Computed values

Q: What does r²SCAN with HSE06 band edges + a hydrogenic model with r²SCAN's band mass give for substitutional Nb on the C site (NbC) in beta-silicon carbide (remark: less sure for a partly filled d or f shell)?
A: The E(+1/0) - E_VBM is 2.19 eV and the E_CBM - E(+1/0) is 0.04 eV.

Q: What does HSE give for interstitial As in zinc-blende GaAs (space group F-43m) (in its lowest form at each charge)?
A: The E(+1/0) - E_VBM is 0.92 eV, the pressure coefficient of the (+1/0) charge transition level with respect to the valence band edge is -24 meV/GPa and the d[EC − ε(+1/0)]/dP is 141 meV/GPa.

Task: estimate the r²SCAN result for the Ta interstitial (Ta_i) in Si (silicon) (net magnetization 3 μB (q = +2), 2 μB (q = +1)) (remark: the spin is unsure; this method missed its lab check).
Answer: E(+2/+1) - E_VBM 0.03 eV and E_CBM - E(+2/+1) 0.74 eV
When Si (Fd-3m) is measured, the defect level above the valence band is 0.19 eV (for Ta, double donor, probably interstitial) and the defect level above the valence band is 0.24 eV (for Ta, double donor, interstitial).

Task: estimate the r²SCAN with HSE06 band edges result for substitutional La on the Si site (LaSi) in GeSi3 (space group P-4m2) (chemically ordered alloy, 2g lattice site, coordination shell of 2 Si and 2 Ge with mean radius 2.38 Å) (remark: less sure for a partly filled d or f shell; a charge may not be stable; this method missed its lab check).
Answer: E(+1/0) - E_VBM 0.38 eV, E_CBM - E(+1/0) 0.55 eV, E(0/−1) - E_VBM 0.60 eV and E_CBM - E(0/−1) 0.33 eV